Within r2SCAN+rVV10, t-Hf$_{0.5}$Zr$_{0.5}$O$_2$:Er (P42/nmc) with 6.25% Er on the cation sublattice and 1.56% charge-compensating V_O on the O sublattice (in-plane cell vectors of the polar phase's (111) plane scaled by +2% biaxial strain, own orientation of lowest energy, one special quasi-random Hf$_{15}$Zr$_{15}$Er$_2$O$_{63}$ cell) (remark: the tetragonal cell is distorted, and is tetragonal only on average) is found to have a mean net Bader charge of Er of 2.23 e, a mean net Bader charge of Hf of 2.73 e, a mean net Bader charge of Zr of 2.69 e and a mean net Bader charge of O of -1.36 e.